Relaxed structures from a DFT study of S on O's site near the interface of amorphous HfO2 on monolayer MoS2

They can include metastable forms and reference structures, such as a clean host or a free molecule. Learned potentials proposed many of the starting structures, and made any amorphous part.

A periodic cell (H8Hf46Mo16O95S33, charge +1, net moment 1 μB), relaxed in HSE06+D3(BJ):
198
Lattice="12.6898 0 0 0 10.9897 0 0 0 19.6023" pbc="T T T"
S 7.657 1.376 1.541
S 1.335 6.865 1.546
S 7.659 6.871 1.533
S 10.854 6.858 1.523
S 12.451 9.628 1.527
S 1.33 1.373 1.569
S 4.482 1.379 1.566
S 10.856 1.385 1.574
S 2.904 4.114 1.582
S 6.071 4.117 1.551
S 9.271 4.112 1.551
S 12.443 4.111 1.558
S 4.475 6.887 1.578
S 2.921 9.633 1.556
S 6.07 9.629 1.57
S 9.258 9.637 1.552
Mo 10.862 8.696 3.05
Mo 12.436 0.448 3.096
Mo 2.906 0.462 3.111
Mo 6.078 0.465 3.097
Mo 9.246 0.47 3.082
Mo 1.324 3.2 3.117
Mo 4.498 3.206 3.105
Mo 7.668 3.21 3.075
Mo 10.852 3.218 3.105
Mo 2.909 5.953 3.103
Mo 6.082 5.957 3.081
Mo 9.252 5.958 3.063
Mo 12.437 5.953 3.079
Mo 1.333 8.699 3.075
Mo 4.495 8.711 3.106
Mo 7.661 8.698 3.073
S 1.308 1.358 4.64
S 4.497 1.376 4.645
S 7.662 1.388 4.623
S 10.826 1.37 4.628
S 6.095 4.131 4.62
S 9.248 4.139 4.618
S 12.431 4.143 4.637
S 1.325 6.873 4.626
S 4.506 6.87 4.631
S 7.673 6.874 4.606
S 10.833 6.872 4.589
S 2.902 9.611 4.638
S 6.093 9.619 4.638
S 9.265 9.593 4.57
S 12.438 9.59 4.597
S 2.922 4.125 4.65
H 9.013 10.135 6.667
H 11.322 7.444 6.92
H 9.023 3.393 7.136
O 2.487 2.009 7.235
O 12.083 2.559 7.35
O 11.905 10.658 7.288
O 9.159 10.799 7.346
H 6.303 5.399 7.4
O 12.161 7.521 7.384
Hf 10.732 1.198 7.547
O 6.723 6.263 7.52
O 1.586 4.751 7.619
O 3.62 6.626 7.625
O 5.324 3.87 7.784
O 4.287 9.781 7.845
O 8.963 2.807 7.904
O 1.894 9.761 8.005
Hf 3.592 4.735 8.24
Hf 3.084 0.501 8.337
O 5.155 1.073 8.278
Hf 1.053 2.846 8.344
O 11.023 4.973 8.348
O 7.541 8.999 8.406
Hf 12.643 9.293 8.431
Hf 0.091 5.814 8.57
Hf 6.572 2.584 8.656
Hf 3.243 8.209 8.658
Hf 5.967 10.206 8.837
O 1.295 7.498 9.104
O 7.485 0.668 9.249
Hf 7.207 7.067 9.2
O 1.106 1.109 9.329
O 10.468 0.724 9.44
O 9.091 6.394 9.403
O 10.673 8.844 9.433
Hf 9.093 10.08 9.38
O 2.983 3.221 9.571
O 7.492 4.325 9.574
Hf 9.617 4.376 9.602
O 5.299 8.051 9.57
O 0.583 4.254 9.914
O 3.7 5.56 10.131
O 3.22 0.158 10.363
O 12.154 6.541 10.44
O 0.446 9.701 10.396
O 5.96 2.513 10.536
O 11.114 3.175 10.608
O 8.323 8.504 10.742
O 3.093 8.287 10.808
O 5.85 10.471 10.808
Hf 10.129 7.35 10.934
O 8.572 2.618 11.079
O 6.538 6.211 11.063
Hf 1.218 0.518 11.219
Hf 0.842 7.914 11.173
Hf 4.641 6.912 11.275
O 8.9 10.923 11.305
Hf 7.138 1.053 11.411
Hf 10.328 1.54 11.371
Hf 2.924 4.013 11.415
O 10.237 5.336 11.371
Hf 6.87 4.134 11.561
Hf 12.178 4.682 11.624
Hf 4.053 10.151 11.879
O 1.496 5.455 11.953
O 1.831 2.32 12.114
O 11.566 8.224 12.121
O 12.098 0.744 12.198
O 4.882 4.274 12.253
O 5.417 8.536 12.511
O 2.111 10.25 12.532
Hf 7.579 8.999 12.582
O 9.105 7.377 12.929
O 1.438 7.906 13.041
O 4.48 0.579 13.111
O 6.881 2.387 13.06
O 8.205 4.635 13.06
O 3.712 6.626 13.072
O 7.015 10.819 13.101
O 10.041 1.863 13.365
O 12.364 3.599 13.373
S 9.621 10.019 13.636
O 2.808 4.095 13.678
O 12.202 6.129 13.665
Hf 1.784 6.102 13.966
Hf 11.033 7.895 14.031
Hf 1.352 2.717 14.144
O 6.02 5.922 14.127
Hf 11.575 0.58 14.243
Hf 8.603 3.001 14.307
Hf 5.916 0.888 14.431
Hf 4.677 4.447 14.428
Hf 8.051 6.248 14.409
Hf 4.943 7.658 14.405
Hf 1.566 9.442 14.386
O 7.079 8.234 14.458
O 12.206 9.559 14.519
O 1.258 0.557 14.6
O 3.559 9.134 14.807
O 4.811 2.502 15.123
O 10.011 6.192 15.11
Hf 11.597 4.794 15.236
O 0.989 4.619 15.341
O 3.543 5.948 15.403
O 1.376 7.551 15.381
O 7.558 1.771 15.531
O 12.469 2.09 15.478
O 7.806 4.521 15.519
O 10.165 3.354 15.596
O 5.719 10.303 15.674
O 10.345 0.616 15.8
O 9.918 8.745 15.822
O 2.302 2.59 16.082
O 11.982 6.577 16.424
O 5.211 7.784 16.411
O 7.864 6.938 16.492
O 5.301 4.521 16.568
Hf 7.074 8.914 16.603
O 1.652 9.733 16.595
Hf 1.295 0.793 16.754
Hf 3.902 9.555 16.832
Hf 11.242 2.174 17.141
Hf 4.273 2.502 17.09
Hf 10.161 7.161 17.093
O 8.118 10.543 17.079
O 11.884 4.157 17.247
Hf 0.836 7.769 17.237
O 3.353 0.561 17.268
Hf 1.268 4.021 17.309
Hf 7.235 5.066 17.344
Hf 10.296 10.244 17.308
O 12.13 0.205 17.419
Hf 3.838 6.066 17.422
Hf 7.759 1.551 17.503
O 1.666 5.97 17.815
O 3.045 7.976 17.792
O 5.816 1.591 17.913
O 11.608 8.539 17.87
O 3.278 4.051 18.005
O 0.622 2.262 18.074
O 7.875 3.43 18.13
O 5.655 9.476 18.135
O 9.751 1.235 18.198
O 9.197 5.686 18.215
O 8.977 8.566 18.228
O 5.677 6.048 18.518
H 5.83 10.342 18.523
H 9.597 4.941 18.668
H 5.845 6.726 19.177
H 8.89 8.477 19.179

A periodic cell (H8Hf46Mo16O95S33, charge +1, net moment 1 μB), relaxed in HSE06+D3(BJ):
198
Lattice="12.6898 0 0 0 10.9897 0 0 0 19.6023" pbc="T T T"
S 1.141 1.364 1.585
S 4.311 1.368 1.577
S 7.49 1.375 1.583
S 10.666 1.379 1.619
S 2.723 4.105 1.587
S 5.901 4.109 1.569
S 9.091 4.115 1.593
S 12.258 4.108 1.579
S 1.161 6.85 1.562
S 4.304 6.871 1.577
S 7.491 6.877 1.571
S 10.666 6.856 1.572
S 2.736 9.623 1.559
S 5.895 9.623 1.594
S 12.25 9.626 1.554
S 9.044 9.647 1.651
Mo 12.258 0.441 3.127
Mo 2.727 0.454 3.117
Mo 5.897 0.46 3.123
Mo 9.061 0.479 3.147
Mo 1.145 3.193 3.131
Mo 4.319 3.199 3.113
Mo 7.487 3.208 3.111
Mo 10.676 3.22 3.138
Mo 2.735 5.944 3.112
Mo 5.904 5.949 3.098
Mo 12.264 5.949 3.102
Mo 9.073 5.957 3.109
Mo 1.149 8.689 3.083
Mo 4.311 8.702 3.111
Mo 7.461 8.69 3.126
Mo 10.679 8.692 3.097
S 5.902 4.128 4.638
S 1.159 6.868 4.639
S 4.325 6.865 4.637
S 7.481 6.861 4.645
S 10.666 6.865 4.632
S 2.719 9.602 4.642
S 9.072 9.582 4.62
S 12.269 9.581 4.623
S 1.143 1.354 4.658
S 4.311 1.37 4.655
S 7.465 1.391 4.67
S 10.665 1.376 4.663
S 2.746 4.118 4.657
S 9.069 4.136 4.656
S 12.265 4.144 4.659
S 5.885 9.614 4.667
H 8.928 10.207 6.633
H 11.278 7.466 6.971
H 9.072 3.432 7.129
O 2.474 2.062 7.21
O 12.094 2.599 7.321
O 11.92 10.687 7.278
O 9.178 10.845 7.305
H 6.315 5.4 7.41
O 12.133 7.558 7.401
Hf 10.74 1.24 7.501
O 6.74 6.267 7.498
O 1.571 4.791 7.625
O 3.631 6.638 7.614
O 5.323 3.887 7.779
O 4.294 9.816 7.777
O 9.022 2.83 7.885
O 1.883 9.792 8.001
Hf 3.591 4.742 8.227
Hf 3.088 0.535 8.282
O 5.143 1.101 8.26
Hf 1.046 2.884 8.34
O 11.021 5.034 8.341
O 7.518 9.056 8.286
Hf 12.615 9.324 8.44
Hf 6.589 2.601 8.649
Hf 0.09 5.855 8.598
Hf 3.252 8.251 8.593
Hf 5.97 10.24 8.809
Hf 7.226 7.13 9.148
O 1.31 7.529 9.073
O 7.475 0.704 9.194
O 1.111 1.127 9.311
Hf 9.095 10.113 9.32
O 10.498 0.746 9.391
O 9.083 6.421 9.447
O 7.524 4.313 9.532
O 5.298 8.122 9.532
O 10.69 8.882 9.472
O 2.973 3.223 9.558
Hf 9.638 4.414 9.604
O 0.56 4.291 9.903
O 3.715 5.541 10.117
O 3.271 0.164 10.294
O 0.429 9.708 10.432
O 5.978 2.525 10.531
O 12.196 6.614 10.514
O 11.125 3.208 10.597
O 8.293 8.596 10.59
O 3.092 8.297 10.746
O 5.977 10.436 10.832
O 6.493 6.2 10.933
O 8.586 2.646 11.042
Hf 10.078 7.382 11.02
Hf 0.941 7.941 11.136
Hf 1.228 0.542 11.19
Hf 4.647 6.928 11.207
O 8.898 10.963 11.213
Hf 10.331 1.548 11.283
Hf 7.186 1.086 11.423
Hf 3.001 3.983 11.418
O 10.283 5.361 11.384
Hf 6.897 4.168 11.523
Hf 12.216 4.696 11.647
Hf 4.111 10.174 11.8
O 1.582 5.404 11.94
O 1.885 2.297 12.103
O 12.106 0.796 12.163
O 4.93 4.258 12.252
O 11.429 8.153 12.396
Hf 7.547 9.032 12.445
O 5.406 8.537 12.472
O 2.18 10.281 12.47
O 8.63 7.265 12.589
O 4.617 0.592 13.004
O 8.213 4.63 13.029
O 3.765 6.59 13.018
O 1.522 7.929 12.998
O 6.894 2.425 13.064
O 7.206 10.87 13.179
O 9.879 1.74 13.279
O 12.375 3.521 13.369
O 12.416 6.039 13.603
S 9.801 9.545 13.586
O 2.867 4.054 13.682
Hf 1.852 6.079 13.921
Hf 11.349 0.559 14.134
Hf 1.428 2.64 14.139
O 6.091 5.911 14.12
Hf 8.596 3.041 14.274
Hf 8.161 6.345 14.348
Hf 1.704 9.54 14.333
Hf 5.971 0.909 14.402
Hf 4.739 4.442 14.409
Hf 4.992 7.613 14.355
Hf 11.596 7.822 14.449
O 7.064 8.303 14.436
O 12.394 9.803 14.472
O 1.812 0.598 14.674
O 10.148 6.239 14.74
O 3.611 9.062 14.825
O 4.856 2.506 15.143
Hf 11.629 4.779 15.144
O 1.032 4.558 15.312
O 1.151 7.64 15.252
O 12.546 1.796 15.395
O 3.578 5.967 15.371
O 10.273 3.285 15.475
O 7.974 4.605 15.511
O 7.568 1.816 15.55
O 10.226 0.612 15.749
O 5.683 10.372 15.682
O 2.346 2.587 16.118
O 12.03 6.531 16.303
O 10.618 8.657 16.261
O 5.256 7.768 16.378
O 5.414 4.599 16.528
O 7.957 7.079 16.52
Hf 7.013 8.911 16.5
O 1.752 9.685 16.634
Hf 1.341 0.726 16.728
Hf 3.951 9.559 16.833
Hf 11.305 2.166 17.051
Hf 4.314 2.424 17.105
O 11.942 4.121 17.159
O 8.135 10.449 17.179
O 3.387 0.549 17.331
Hf 1.344 3.966 17.271
Hf 7.356 5.164 17.301
Hf 1.124 7.685 17.278
Hf 10.249 10.364 17.326
O 12.118 0.123 17.433
Hf 3.992 5.984 17.398
Hf 7.782 1.594 17.509
Hf 10.663 7.168 17.638
O 1.863 5.88 17.716
O 3.172 7.923 17.797
O 5.866 1.559 17.963
O 0.615 2.219 18.008
O 3.396 3.985 18.008
O 7.877 3.471 18.091
O 5.676 9.455 18.125
O 9.783 1.355 18.157
O 9.322 5.682 18.246
O 5.792 6.076 18.526
O 12.296 7.774 18.534
H 5.877 10.318 18.507
O 9.686 8.744 18.582
H 9.563 4.91 18.767
H 5.946 6.77 19.171
H 9.312 8.845 19.464

A periodic cell (H8Hf46Mo16O95S33), relaxed in HSE06+D3(BJ):
198
Lattice="12.6898 0 0 0 10.9897 0 0 0 19.6023" pbc="T T T"
S 1.145 1.391 1.589
S 4.315 1.396 1.579
S 7.496 1.401 1.587
S 10.672 1.405 1.626
S 2.727 4.132 1.593
S 5.907 4.138 1.572
S 9.098 4.138 1.597
S 12.262 4.133 1.587
S 1.169 6.872 1.569
S 4.31 6.895 1.58
S 7.499 6.903 1.57
S 10.675 6.879 1.575
S 2.741 9.648 1.562
S 5.9 9.651 1.593
S 9.052 9.683 1.635
S 12.257 9.652 1.553
Mo 2.732 0.48 3.12
Mo 5.902 0.488 3.124
Mo 12.263 0.466 3.13
Mo 1.151 3.219 3.137
Mo 4.325 3.225 3.116
Mo 7.492 3.235 3.116
Mo 10.681 3.244 3.147
Mo 2.742 5.971 3.12
Mo 5.911 5.978 3.1
Mo 9.079 5.983 3.111
Mo 12.27 5.974 3.108
Mo 1.155 8.714 3.086
Mo 4.317 8.727 3.114
Mo 7.473 8.721 3.122
Mo 10.681 8.721 3.09
Mo 9.066 0.502 3.151
S 5.908 4.157 4.641
S 1.165 6.895 4.646
S 4.333 6.893 4.644
S 7.488 6.893 4.644
S 10.669 6.896 4.63
S 2.725 9.628 4.644
S 9.08 9.607 4.619
S 12.271 9.604 4.622
S 1.147 1.377 4.662
S 4.316 1.397 4.658
S 7.469 1.416 4.674
S 10.669 1.397 4.671
S 2.753 4.142 4.663
S 9.074 4.163 4.661
S 12.27 4.168 4.667
S 5.894 9.641 4.666
H 8.943 10.184 6.649
H 11.264 7.455 6.958
H 9.068 3.421 7.141
O 2.467 2.047 7.209
O 12.079 2.58 7.309
O 11.894 10.672 7.275
O 9.164 10.835 7.318
H 6.323 5.398 7.428
O 12.12 7.543 7.385
Hf 10.727 1.222 7.53
O 6.764 6.258 7.503
O 1.573 4.784 7.623
O 3.598 6.642 7.647
O 5.319 3.891 7.792
O 4.266 9.822 7.798
O 9.001 2.808 7.886
O 1.863 9.805 7.999
O 5.15 1.095 8.249
Hf 3.08 0.542 8.309
Hf 1.032 2.876 8.332
Hf 3.583 4.743 8.256
O 11.008 5 8.334
O 7.53 9.034 8.294
Hf 12.606 9.31 8.443
Hf 6.589 2.595 8.647
Hf 0.074 5.841 8.589
Hf 3.205 8.264 8.618
Hf 5.966 10.221 8.795
O 1.253 7.55 9.1
O 7.485 0.686 9.211
Hf 7.233 7.11 9.173
O 1.069 1.135 9.314
Hf 9.086 10.081 9.341
O 10.476 0.718 9.421
O 7.527 4.306 9.543
O 9.098 6.402 9.464
O 5.312 8.115 9.504
O 10.687 8.857 9.465
O 2.964 3.21 9.562
Hf 9.636 4.394 9.621
O 0.543 4.261 9.883
O 3.716 5.525 10.143
O 3.213 0.197 10.318
O 0.399 9.729 10.417
O 5.973 2.523 10.521
O 12.167 6.541 10.474
O 11.123 3.164 10.607
O 8.292 8.566 10.602
O 3.094 8.329 10.733
O 5.884 10.494 10.781
O 6.476 6.186 10.945
O 8.581 2.617 11.041
Hf 10.117 7.353 11.029
Hf 1.183 0.54 11.199
Hf 4.636 6.974 11.19
Hf 0.795 7.949 11.195
Hf 10.317 1.52 11.313
O 8.881 10.893 11.272
Hf 7.162 1.072 11.406
Hf 2.998 3.969 11.435
O 10.283 5.322 11.4
Hf 6.883 4.16 11.539
Hf 12.218 4.653 11.644
Hf 4.081 10.19 11.813
O 1.559 5.369 11.939
O 1.831 2.3 12.104
O 12.059 0.762 12.219
O 4.924 4.19 12.27
O 11.58 8.132 12.292
O 5.388 8.555 12.445
Hf 7.658 9.061 12.489
O 2.137 10.286 12.472
O 8.722 7.266 12.602
O 4.55 0.624 13.024
O 8.217 4.627 13.029
O 3.776 6.532 12.993
O 1.58 7.912 12.98
O 6.891 2.427 13.059
O 7.108 10.876 13.13
O 9.832 1.704 13.305
O 12.35 3.524 13.385
O 12.408 6.048 13.606
O 2.849 4.027 13.685
Hf 1.846 6.065 13.914
Hf 1.392 2.611 14.147
O 6.092 5.883 14.103
S 9.552 9.539 14.054
Hf 11.227 0.462 14.181
Hf 8.597 3.049 14.294
Hf 8.159 6.35 14.339
Hf 4.984 7.599 14.317
Hf 1.707 9.524 14.335
Hf 5.944 0.943 14.379
Hf 4.724 4.439 14.399
Hf 11.534 7.851 14.377
O 7 8.25 14.373
O 12.389 9.778 14.436
O 1.829 0.58 14.696
O 10.145 6.253 14.771
O 3.638 9.087 14.799
Hf 11.632 4.796 15.148
O 4.855 2.524 15.165
O 1.221 7.621 15.243
O 1.029 4.542 15.31
O 12.528 1.746 15.4
O 3.581 5.961 15.362
O 10.27 3.313 15.479
O 7.98 4.625 15.517
O 7.567 1.817 15.553
O 5.709 10.411 15.675
O 10.237 0.711 15.879
O 2.343 2.576 16.123
O 12.069 6.541 16.293
O 5.282 7.795 16.332
O 10.789 8.695 16.366
Hf 7.058 8.956 16.405
O 5.433 4.623 16.538
O 7.962 7.114 16.5
O 1.765 9.678 16.631
Hf 1.342 0.718 16.732
Hf 3.984 9.551 16.809
Hf 11.313 2.173 17.08
Hf 4.32 2.405 17.12
O 11.95 4.138 17.169
O 3.404 0.538 17.34
Hf 1.351 3.968 17.266
Hf 7.36 5.194 17.297
Hf 1.15 7.681 17.258
O 8.158 10.439 17.277
Hf 4.01 5.977 17.382
Hf 10.271 10.369 17.397
O 12.139 0.125 17.495
Hf 7.813 1.607 17.514
O 1.892 5.876 17.711
Hf 10.741 7.162 17.663
O 3.202 7.922 17.778
O 5.894 1.577 17.974
O 0.63 2.229 18.019
O 3.414 3.977 18.01
O 7.882 3.497 18.083
O 5.729 9.416 18.09
O 9.797 1.392 18.235
O 9.319 5.725 18.255
O 5.801 6.144 18.524
H 5.95 10.26 18.499
O 12.367 7.712 18.582
O 9.788 8.741 18.687
H 9.547 4.943 18.767
H 5.941 6.964 19.003
H 9.001 8.709 19.229

A periodic cell (H8Hf46Mo16O95S33), relaxed in HSE06+D3(BJ):
198
Lattice="12.6898 0 0 0 10.9897 0 0 0 19.6023" pbc="T T T"
S 7.659 1.387 1.545
S 1.339 6.875 1.548
S 7.659 6.881 1.536
S 10.856 6.867 1.523
S 12.454 9.638 1.526
S 1.334 1.383 1.569
S 4.486 1.389 1.569
S 10.857 1.395 1.573
S 2.909 4.125 1.585
S 6.073 4.128 1.555
S 9.272 4.12 1.554
S 12.447 4.12 1.558
S 4.479 6.897 1.583
S 2.926 9.642 1.558
S 6.073 9.639 1.573
S 9.26 9.65 1.557
Mo 10.866 8.705 3.05
Mo 2.908 0.472 3.113
Mo 6.081 0.476 3.102
Mo 9.249 0.481 3.085
Mo 12.438 0.458 3.095
Mo 1.327 3.209 3.118
Mo 4.501 3.217 3.109
Mo 7.67 3.22 3.079
Mo 10.855 3.227 3.105
Mo 2.913 5.963 3.108
Mo 6.085 5.967 3.087
Mo 9.255 5.967 3.063
Mo 12.439 5.962 3.079
Mo 1.335 8.709 3.076
Mo 4.498 8.721 3.11
Mo 7.664 8.708 3.076
S 1.309 1.368 4.641
S 4.499 1.386 4.649
S 7.665 1.398 4.628
S 10.831 1.379 4.627
S 6.098 4.141 4.625
S 9.252 4.15 4.619
S 12.433 4.153 4.637
S 1.326 6.884 4.629
S 4.509 6.88 4.637
S 7.678 6.883 4.61
S 10.836 6.881 4.589
S 2.903 9.621 4.64
S 6.096 9.629 4.642
S 9.27 9.602 4.57
S 12.441 9.601 4.598
S 2.923 4.134 4.654
H 9.036 10.145 6.647
H 11.255 7.456 6.971
H 9.102 3.414 7.148
O 2.461 2.003 7.224
O 12.089 2.558 7.318
O 11.897 10.641 7.284
O 9.161 10.815 7.324
H 6.294 5.434 7.407
O 12.117 7.525 7.39
O 6.73 6.292 7.521
Hf 10.74 1.199 7.559
O 1.571 4.751 7.612
O 3.604 6.633 7.618
O 5.286 3.891 7.752
O 4.263 9.779 7.82
O 9.013 2.812 7.9
O 1.869 9.747 7.997
Hf 3.048 0.491 8.327
O 5.087 1.092 8.257
Hf 1.04 2.844 8.345
Hf 3.569 4.747 8.252
O 10.986 4.966 8.322
O 7.523 9.016 8.398
Hf 12.622 9.286 8.455
Hf 6.525 2.597 8.643
Hf 0.056 5.803 8.555
Hf 3.225 8.211 8.656
Hf 5.94 10.235 8.805
O 7.422 0.715 9.144
O 1.279 7.486 9.089
Hf 7.205 7.088 9.215
O 1.076 1.099 9.32
O 10.492 0.708 9.438
O 9.085 6.4 9.424
Hf 9.069 10.091 9.355
O 7.476 4.323 9.546
O 10.655 8.854 9.451
O 2.95 3.232 9.574
Hf 9.596 4.372 9.603
O 5.288 8.058 9.561
O 0.53 4.238 9.892
O 3.706 5.557 10.142
O 3.191 0.143 10.345
O 12.133 6.517 10.404
O 0.441 9.674 10.416
O 5.911 2.546 10.517
O 11.068 3.156 10.615
O 8.314 8.504 10.748
O 3.084 8.28 10.798
O 5.805 10.512 10.764
Hf 10.133 7.36 10.958
O 8.532 2.648 11.081
O 6.526 6.202 11.054
O 8.779 0.027 11.15
Hf 1.202 0.509 11.219
Hf 0.836 7.865 11.181
Hf 4.643 6.935 11.276
Hf 7.07 1.073 11.396
Hf 10.279 1.511 11.379
Hf 2.932 4.012 11.431
O 10.229 5.333 11.379
Hf 6.868 4.141 11.556
Hf 12.155 4.66 11.616
O 1.482 5.452 11.934
Hf 4.046 10.145 11.864
O 1.844 2.31 12.107
O 11.637 8.109 12.144
O 12.114 0.809 12.198
O 4.881 4.257 12.27
O 5.394 8.55 12.508
O 2.114 10.254 12.534
Hf 7.715 9.031 12.636
O 9.113 7.332 12.953
O 1.48 7.891 13.039
O 4.513 0.582 13.075
O 6.859 2.397 13.059
O 8.19 4.638 13.072
O 3.726 6.593 13.076
O 7.054 10.836 13.104
O 9.999 1.855 13.364
O 12.359 3.595 13.369
S 9.788 9.951 13.374
O 2.788 4.08 13.675
O 12.221 6.114 13.707
Hf 1.764 6.08 13.971
Hf 1.334 2.678 14.137
Hf 11.014 7.899 14.078
Hf 11.497 0.514 14.22
O 6.018 5.913 14.155
Hf 8.586 2.995 14.304
Hf 5.922 0.875 14.426
Hf 4.664 4.438 14.426
Hf 8.05 6.237 14.435
Hf 4.952 7.66 14.384
Hf 1.576 9.426 14.385
O 7.087 8.227 14.465
O 1.325 0.535 14.614
O 12.227 9.536 14.558
O 3.563 9.123 14.814
O 4.807 2.488 15.122
O 10.012 6.176 15.146
Hf 11.596 4.776 15.24
O 0.983 4.584 15.351
O 3.523 5.912 15.413
O 1.386 7.53 15.387
O 7.553 1.756 15.532
O 12.46 2.034 15.459
O 7.806 4.507 15.54
O 10.159 3.331 15.59
O 5.723 10.293 15.673
O 10.316 0.589 15.81
O 9.941 8.69 15.902
O 2.299 2.569 16.083
O 5.21 7.775 16.399
O 12.001 6.541 16.456
O 7.849 6.925 16.521
O 5.295 4.502 16.584
Hf 7.074 8.895 16.592
O 1.663 9.704 16.612
Hf 1.292 0.761 16.741
Hf 3.901 9.527 16.835
Hf 11.237 2.137 17.123
Hf 4.268 2.471 17.087
Hf 10.193 7.127 17.147
O 8.114 10.512 17.118
Hf 0.849 7.741 17.248
O 3.354 0.538 17.273
Hf 1.264 3.987 17.309
O 11.878 4.12 17.25
Hf 10.298 10.204 17.31
O 12.124 0.17 17.419
Hf 7.222 5.05 17.356
Hf 3.83 6.029 17.42
Hf 7.764 1.532 17.499
O 1.675 5.935 17.831
O 3.055 7.946 17.807
O 5.817 1.56 17.912
O 11.651 8.496 17.922
O 3.276 4.012 18.018
O 0.619 2.228 18.069
O 5.656 9.456 18.138
O 9.747 1.235 18.207
O 7.845 3.409 18.152
O 9.179 5.653 18.245
O 9.019 8.538 18.282
O 5.666 6.049 18.531
H 5.838 10.331 18.501
H 9.567 4.883 18.666
H 5.839 6.798 19.105
H 8.921 8.453 19.231
